{"formula": "argutite (GeO₂)", "case": "Ga_Ge-V_O associate, charge 0, spin 1/2, about Cs symmetry, nucleus: Ge with 6 O at 1.88 to 1.90 Å, 3.41 Å from the atom with the most spin", "xc": "DD-PBE0 on HSE06 geometries", "remark": "this charge is never the stable one; the isotropic part lacks core polarization", "isotropic ⁷³Ge hyperfine coupling a [MHz]": -37.6, "axial ⁷³Ge hyperfine coupling b (A∥ = a + 2b) [MHz]": -1.24}